Calculated properties

PBEsol run on Ti3Cu2O in P4132, (110) surface finished: surface energy = 2.13 J/m²
r2SCAN+U+rVV10 run on MnAl2O4 spinel in Fd-3m, (100) surface (remark: may be polar) finished: surface energy = 2.15 J/m²
r2SCAN run on AgAl16Ti7O40 in Fmm2, (111) surface (remark: may be polar) finished: surface energy = 1.57 J/m²
r2SCAN run on (01-11) WMo7 surface in R-3m finished: surface energy = 3.31 J/m²
r2SCAN run on (110) AgZn2AlSe4 surface in I-42m finished: surface energy = 0.42 J/m²
r2SCAN run on (12-1) Mg16Cd7SnTe8Se16 surface in Pm finished: surface energy = 0.36 J/m²
r2SCAN run on (311) cubic Laves phase HfW2 surface finished: surface energy = 3.23 J/m²
r2SCAN run on (20-21) β-Nb2C surface finished: surface energy = 2.96 J/m²
r2SCAN run on (10-10) K2Cd3GeP4 surface in P-3m1 finished: surface energy = 0.44 J/m²
r2SCAN run on (110) Cs16SeF15 surface in Fm-3m (remark: perhaps lowered by a distortion) finished: surface energy = 0.10 J/m²
r2SCAN run on Na2SnTeO6 in P21/c, (11-1) surface finished: surface energy = 1.33 J/m²
r2SCAN run on (201) Ba3SeO6 surface in C2/m finished: surface energy = 0.67 J/m²